MACE-MPA-0 (machine-learned potential) run on SnSi3O8 [C2], +3% biaxial strain in the (001) plane, other dimensions held finished: mean in-plane stress σ_∥ (positive = tensile) = 2.928 GPa
GGA-PBEsol run on indium scandium nitride (In5Sc3N8) [Cmm2], +1.5% biaxial strain in the (010) plane, other dimensions held finished: mean in-plane stress σ_∥ (positive = tensile) = 4.499 GPa